First-principles data

## α-alumina (space group R-3c), copper interstitial (Cu_i), charge +2, spin 1/2, about Ci symmetry, nucleus: Al with 6 O at 1.82 to 2.07 Å, 3.7 Å from the atom with the most spin, mean of 4 alike
PBEsol on HSE06 geometries results
²⁷Al quadrupolar coupling constant: 3.03 MHz
spin-up minus spin-down electron count in the atom's Voronoi cell: 0.003 electrons

## gas-phase reaction ZnH(OMe) → Zn + MeOH
PBE0-D3(BJ) results
remark: not checked against measurements
reaction enthalpy ΔH_r at T = 298 K: 19.0 kJ/mol
reaction entropy at 298 K and 1 bar: 103 J/(mol K)

## freestanding (112)-oriented tetragonal HfO2 (P42/nmc) thin film with a thickness of 8 cation layers, indexed in a 3.6 × 3.6 × 5.2 Å basis, double-sided H2O adsorption, 2 per side per 36 Å² cell
one-shot HSE06 on r2SCAN+rVV10 orbitals and geometries results
remark: not checked against measurements; it may have no barrier to the lower form; sensitive to the arrangement of H; only metastable; the k-mesh can miss a band edge
mean ionization potential (IP) of the top and bottom surfaces: 6.54 eV
electron affinity referenced to the mean vacuum level of the two surfaces: 0.77 eV
calculated band gap (counting any surface states): 5.77 eV

## P42/nmc tetragonal HfO2, Be on 3.12% of cation sites, compensating O vacancies on 1.56% of O sites, film constrained in plane to the (111) net of the polar phase, biaxially strained by 0%, own lowest-energy orientation, alloy modeled by one Hf31BeO63 SQS
LDA results
remark: not checked against measurements; the tetragonal cell is distorted, and is tetragonal only on average
ε_∞ (mean): 5.09

## a-SiO2 with a surface OH coverage of 4.1 per nm², (cyclopentadienyl)tris(dimethylamido)hafnium adsorbed on a full inhibitor layer of acetic acid (bound by AcOH + OH* → C2H3O2* + H2O; 3.4 per nm²), simulation cell cross-section 1.45 nm²
HSE06-D3(BJ)//r2SCAN+rVV10 results
remark: not checked against measurements; one patch of a glass that a learned potential made; the slab has a lower form
adsorption energy of the intact molecule, negative when bound: -0.82 eV

## gas-phase dissociative ionization e⁻ + Mo(NtBu)H2 → Mo(NtBu)H⁺ + H + 2 e⁻
CCSD(T)//ωB97X-D3(BJ) results
remark: not checked against measurements; some of this molecule's thresholds have a large triples correction
0 K thermochemical limit for the reaction: 9.27 eV

## amorphous InGaZnO4 surface at a coverage of 6.9 OH per nm², Cl atom (bonded to Al, and to Ga of the surface) of intact adsorbed AlCl3, 0.86 nm⁻² coverage
r2SCAN ΔSCF on r2SCAN+rVV10 geometries results
remark: not checked against measurements; one small patch, and a learned potential made the glass; the surface is metastable, as it has a lower form; a bond of the surface opens
Cl 2p3/2 core-electron binding energy shift (ΔCEBE) relative to Cl bound to Al in an isolated AlCl3 molecule: -2.39 eV
Cl 2p3/2 initial-state shift vs. Al-bound Cl in AlCl3(g): -0.94 eV
screening term in ΔE_B(Cl 2p3/2) relative to Al-bound Cl in AlCl3(g): -1.45 eV

## gallium arsenide (GaAs), substitutional tin on the arsenic site (SnAs), ground-state structure at each charge state q
HSE06 results
relaxation volume in charge state 0: 13.0 Å³
rate of change of formation energy with (001) in-plane biaxial tensile strain at charge 0: -67 meV/%
minimum ∂E_form/∂ε over orientations, uniaxial tension along [110] with lateral relaxation, charge state 0: -53 meV/%
rate of change of the formation energy with uniaxial-stress tensile strain along [110], q = 0, highest value over orientations: -13 meV/%